[r2SCAN+rVV10 + transition-state theory with a kT/h prefactor] Si dangling bond with three C back bonds near the interface of SiO2 on 4H-SiC{0001} polar faces, 0.8 Å into the 4H-SiC from interface 1, the Si face, (0001), of 4H-SiC against SiO2, total charge 0, reaction: Si• + NH3 → Si-NH2 + H (remark: one path at one site in one model; an end point may not be fully relaxed; more than one step, with one saddle converged; not checked against measurements): log10 of the ZPE-corrected reverse rate constant in s⁻¹ at 125 °C = 7.8, log10 of the ZPE-corrected reverse rate constant in s⁻¹ at 400 °C = 10.1
[PBEsol on HSE06 geometries] wurtzite AlN (P63mc), C on N's site next to a vacancy of Al, charge -1, spin 1/2, about Cs symmetry, nucleus: Al with 4 N at 1.86 to 1.89 Å, 1.89 Å from the atom with the most spin (remark: this charge is never the stable one): ²⁷Al quadrupolar coupling constant = -4.12 MHz, local spin population from Voronoi analysis = 0.004 electrons
[HSE06 on r2SCAN geometries] In2O3 with an amorphous structure, O atom (bonded to 4 In; 3.86 Å from the defect) at an O vacancy holding one H (charge -1; as H on metal; the missing O was bonded to 3 In; nearest metals In at 2.1 Å, In at 2.4 Å, In at 2.5 Å, In at 3.2 Å and In at 3.6 Å) (remark: such values missed their lab check; a learned potential made the glass; it may ionize in a larger cell; metals trap two of the electrons, and in HSE06 such forms are almost never as stable as charge +1; includes a lasting rearrangement of the glass): nuclear quadrupole coupling constant C_Q of ¹⁷O = 2.65 MHz
[RPBE on r2SCAN geometries] (100) surface of silicon, initially bare with p(2×2) buckled dimers, after addition of 13.5 fluorine atoms per square nanometer, one impact of a neutral 25 eV Ar atom, incident along the normal, on a line that passes 0.72 Å from F 1.0 Å above the top and 1.81 Å from Si 0.2 Å below the top, slab at 0 K, at the moment of the greatest force on the projectile (remark: not checked against measurements; one trajectory, not a mean): relative potential energy (reference: substrate at rest, projectile far from the surface) = 9.05 eV
[r²SCAN] a-InGaZnO (In:Ga:Zn = 10:1:1), In atom (bonded to 5 O; 3.61 Å from the defect) at an O vacancy holding one H (charge +1; as H on metal; the missing O was bonded to 2 In, 1 Ga and 1 Zn; nearest metals In at 2.1 Å, Zn at 2.2 Å, In at 2.2 Å, Ga at 2.4 Å and In at 3.6 Å) (remark: not checked against measurements; a learned potential made the glass; without the cell's charged background, about 0.2 eV higher per unit of positive charge; with the core hole its sign may differ): In 1s binding energy shift without final-state effects, relative to the In average in the defect-free film = -0.02 eV, initial-state ΔBE(In 1s) vs. the same atom without the defect = 0.02 eV
[PBE0-D3(BJ)//ωB97X-D3(BJ)] gas-phase dissociative electron attachment e⁻ + ZnEt(NEtMe) → Zn(NEtMe) + C2H5⁻ (remark: not checked against measurements): thermochemical threshold at 0 K = 3.27 eV
[LAK on r2SCAN geometries] amorphous Ga-Zn oxide (Ga:Zn = 2:1), Ga atom (neighbours O at 1.82, 1.88 and 1.94 Å; nearest metal Ga at 2.98 Å; 1.71 Å from the defect) with the most spin in its sphere at an O vacancy holding one H (charge 0; as H on metal; the missing O was bonded to 3 Ga; nearest metals Ga at 1.7 Å, Ga at 1.7 Å, Ga at 2.0 Å, Ga at 3.3 Å and Zn at 3.4 Å) (remark: not checked against measurements; a learned potential made the glass; the isotropic part lacks core polarization; this form is never the stable one in HSE06): isotropic hyperfine parameter for ⁶⁹Ga = 3209 MHz, ⁶⁹Ga principal hyperfine coupling (smallest in magnitude) = 3129 MHz, principal ⁶⁹Ga HFCC (middle in magnitude) = 3132 MHz, largest-magnitude principal value of the ⁶⁹Ga hyperfine tensor = 3366 MHz
[HSE06 ΔSCF on r2SCAN geometries] 2H-WS2 (P63/mmc), N on S's site, 2H polytype, at the measured lattice, charge -1, atom: S with 3 W at 2.41 to 2.42 Å and 1 N at 2.76 Å, 2.8 Å from the defect (remark: such values missed their lab check, which had only other elements): S 2p core-level binding energy shift from the defect-free crystal = -0.65 eV
[transition-state theory on rev-vdW-DF2//r2SCAN+rVV10] bare cubic TaN(100), distorted, HfI4 adsorbed, 1.54 nm² cell, gas at 10 Pa (remark: not checked against measurements; a structure isn't fully relaxed; its electronic state is in doubt; the ideal slab's distortion is peculiar to this cell): log10 of the equilibrium fractional coverage by the intact molecule at 250 °C, ignoring reactions = 0.0
[ωB97X-D3(BJ)] gaseous CH2FCF2⁻, singlet, in loosely held pieces, anion of: 1,1,2-trifluoroethyl radical: zero-point energy = 0.982 eV, lowest harmonic vibrational frequency = 85 cm⁻¹, highest harmonic vibrational frequency = 3205 cm⁻¹
[PBEsol ΔSCF on r2SCAN+rVV10 geometries] bare Cu(111), F atom (bonded to Mo; F-Mo 1.83 Å; one of 2 alike) of intact adsorbed MoF6, coverage 1.14 per nm² (remark: its lab check passed, but had no case like this; a charge-transfer final state, so the main line may lie higher): F 1s core-level binding energy relative to EF (calibrated against one experimental peak) = 683.72 eV
[RPBE on rescaled rev-vdW-DF2 geometries] molybdenum incorporated at one Si lattice site 1.4 Å beneath the NiSi2(111) surface (Si-terminated) (remark: the same calculation in rev-vdW-DF2 missed its lab check on pure metals): E_sub (Mo replacing Si, solid Mo and Si as references) = 1.22 eV, seg. energy (ref. like site at depth 4.6 Å, negative favors this site) = 0.55 eV
[LAK ΔSCF on r2SCAN geometries] a-InGaZnO (In:Ga:Zn = 2:3:1), hydroxyl's O at interstitial H (charge +1) (remark: a learned potential made the glass; without the cell's charged background, about 0.2 eV higher per unit of positive charge; some sites include a lasting rearrangement of the glass): average O 1s binding energy shift of 8 sites with respect to the O average in the defect-free film = 1.72 eV, O 1s chemical shift with respect to the average O 1s binding energy in the defect-free film, lowest of 8 sites = 1.18 eV, highest O 1s core-level shift among 8 sites, relative to the mean O 1s binding energy of the defect-free film = 2.20 eV
[transition-state theory on RPBE with r2SCAN+rVV10's prefactor] isolated Ru adatom at a close-packed step edge of W(110) (remark: the same calculation in r2SCAN+rVV10 missed its lab check on barriers; the prefactor is assumed, and may be tenfold off): frequency per pathway of exchange descent at the step edge at 25 °C = 1.5e-14 s⁻¹, frequency per pathway of exchange descent at the step edge at 100 °C = 2.6e-09 s⁻¹, frequency per pathway of exchange descent at the step edge at 250 °C = 0.0025 s⁻¹, frequency per pathway of exchange descent at the step edge at 400 °C = 5.2 s⁻¹
[r²SCAN] HfO2 in the tetragonal P42/nmc structure with Al replacing 6.25% of the cations and F replacing 3.12% of the anions, unstressed, disorder represented by a single Hf30Al2O62F2 quasirandom cell (remark: the same calculation in r2SCAN+rVV10 missed its lab check; the tetragonal cell is distorted, and is tetragonal only on average; the cell is held, and may deform if free; functionals disagree widely; the atoms moved further after the cell was relaxed, which leaves some stress): average low-frequency dielectric constant at constant strain = 60.5, smallest eigenvalue of the static εr tensor at zero strain change = 18.4, intermediate principal value of the clamped static dielectric tensor = 44.4, maximum principal static dielectric constant, strain-clamped = 118.6
[r2SCAN+rVV10] short-circuited Ti/wz-GaN/Ti heterostructure with all layers (0001)-oriented, 8 cation planes thick, hcp Ti strained to fit the film, single domain, planes counted from the interface that the polarization points away from (remark: not checked against measurements; an electrode reconstructed; an interface reacted): Fermi-level density of states of cation layer 7 = 0.026 per eV per cation, Fermi-level density of states of cation layer 8 = 0.14 per eV per cation
[PBEsol on r2SCAN+rVV10 geometries] unsupported (112) nanosheet comprising 8 cationic layers of t-ZrO2 (P42/nmc), planes indexed using lattice constants 3.6, 3.6, 5.2 Å, after adsorption of 1 HF on each face of the 37 Å² cell (remark: not checked against measurements; it may have no barrier to the lower form; sensitive to the arrangement of H; only metastable): absolute value of the vacuum-level discontinuity across the film = 0.00 eV
[PBEsol on rescaled r2SCAN geometries] titanium monosilicide (Pnma), neutral V_Si center, μ_Si taken from the elemental phase (remark: not checked against measurements): energy of formation = 3.0 eV
[a mean-field microkinetic model on r2SCAN+rVV10//rev-vdW-DF2 (worse than guessing on published processes)] thermal ALD of Ir on Ir(111) from Ir(MeCp)(chd), then O2, then CH3OH, doses: 10 Pa for 2 s then 100 Pa for 10 s then 100 Pa for 10 s, with 5 s purges, chd: 1,3-cyclohexadiene (remark: this model missed its lab check; the model has no sink for the precursor's carbon, so any that stays limits growth; self-limited growth): net Ir loading per cycle at T = 300 °C = 1.1 atoms/nm²
[PBEsol (partly with r2SCAN force constants) + T-matrix and Boltzmann transport] baddeleyite-type hafnia, O vacancy, threefold-coordinated O site, +2 charge state, free-carrier scattering neglected, defect concentration 1×10²⁰ cm⁻³, directionally averaged (remark: the same calculation in r2SCAN missed its lab check on dopants that give free carriers; the defect's scattering is probably a little low; the host's anharmonic force constants fit less well than usual; a lower structure may have been missed; this charge state may not be the stable one): lattice thermal conductivity at 300 K with a boundary scattering length of 20 nm = 4.62 W m⁻¹ K⁻¹, lattice thermal conductivity at 300 K with a boundary scattering length of 100 nm = 6.94 W m⁻¹ K⁻¹, lattice thermal conductivity at 300 K with a boundary scattering length of 1000 nm = 9.59 W m⁻¹ K⁻¹
[scalar-relativistic Hartree-Fock] pair of neutral Sn and Ba atoms in vacuum, pair energy minus the sum of the isolated-atom energies, lowest state found (remark: not checked against measurements): E_int at R = 0.35 Å = 9992.1 eV, E_int at R = 0.4 Å = 7002.4 eV, E_int at R = 0.45 Å = 5031.4 eV, E_int at R = 0.5 Å = 3711.8 eV, E_int at R = 0.6 Å = 2073.0 eV, E_int at R = 0.7 Å = 1240.2 eV
[PBEsol ΔSCF on r2SCAN+rVV10 geometries] clean (110)-oriented GaAs surface, Zn atom (in C2H5Zn; bonded to C, and to As of the surface) of reacted ZnEt2 (split into C2H5Zn (on As) and C2H5 (on Ga)), surface coverage 0.74 nm⁻² (remark: not checked against measurements; other products may be lower): core-level Zn 2p3/2 binding-energy shift (relative to Zn bonded to 2 C in gaseous ZnEt2) = -1.16 eV
[harmonic transition-state theory on optB88-vdW//rev-vdW-DF2] hydrogen abstraction from CH3OH* by acac*, yielding CH3O* and Hacac*, on Mo(110), Hacac: acetylacetone (enol), acac: acetylacetonate (remark: the same calculation in rev-vdW-DF2 missed its lab check on barriers): log10 of the reverse rate constant in s⁻¹ at 300 °C, per site at unit coverages = 10.0
[HSE06] IGZO (P2/m), S_O center, Ga and Zn ordered in rows, charge +3, spin 1/2, on the O site with 3 In and 1 Zn at a mean 2.12 Å, about C1 symmetry, nucleus: Ga with 5 O at 1.86 to 2.15 Å, 4.13 Å from the atom with the most spin (remark: this charge is never the stable one): CQ(⁶⁹Ga) = 10.0 MHz, EFG asymmetry (Vxx − Vyy)/Vzz = 0.28, local spin population from Voronoi analysis = 0.000 electrons
[PBE0-D3(BJ)//ωB97X-D3(BJ)] the gas-phase dissociative ionization e⁻ + Sc(OMe)2 → Sc(OMe)⁺ + OCH3 + 2 e⁻ (remark: not checked against measurements): thermochemical threshold at 0 K = 10.62 eV
[HSE06] BaRu3Sn6 (Cmcm), r²SCAN geometry, c < a < b setting: vF (Fermi-surface average) = 5.14 ×10⁵ m/s
[B2GP-PLYP-D3(BJ)//ωB97X-D3(BJ)] gas-phase PbH3 fragmenting into PbH2 and atomic hydrogen (remark: not checked against measurements): BDE(0 K) = 1.21 eV
[r2SCAN+rVV10//rev-vdW-DF2] the reaction (EtCp)* + O* → cyclo[C(CHCH3)CHCHCHCH]* + OH* on Ru(0001) (remark: the same calculation in rev-vdW-DF2 missed its lab check): activation barrier with respect to the separately adsorbed reactants = 1.39 eV
[PBEsol] rock salt AlN with Li on 4.17% of the cation sites and V on 4.17% of the cation sites, stress-free, one quasi-random Al44Li2V2N48 cell (remark: the same calculation in r2SCAN+rVV10 missed its lab check): energy referenced to the wurtzite polymorph = 156.9 meV per formula unit
[r2SCAN+rVV10//rev-vdW-DF2] the reaction AlH(CH3)2F* + TaF4* → Ta(CH3)F4* + AlH(CH3)F* on Al-terminated Al3Ta(110) (remark: the same calculation in rev-vdW-DF2 missed its lab check): activation barrier with respect to the separately adsorbed reactants = 1.25 eV
[ωB97X-D3(BJ)] gaseous ZnMe2(SMe2)⁻, doublet, in loosely held pieces, anion of: (dimethyl sulfide)dimethylzinc (remark: the ion is at best metastable): Zn-C distance (min.) = 2.029 angstrom, Zn–S interatomic distance = 2.342 angstrom
[LDA on r2SCAN+rVV10 geometries] substitutional tungsten at the Hf site in the 180° polarization domain wall lying on (010) in Pca2_1 HfO2, tetragonal order reversed and polar layers in registry across the DW (local Pbca structure), defect charge +2, site (0, 0, 0) of the nonpolar reference cell, 1 defect/106 Å² of DW, DW propagation by O displacement across the cation plane (remark: not checked against measurements): DW migration barrier, defect-free, same wall area = 1.542 eV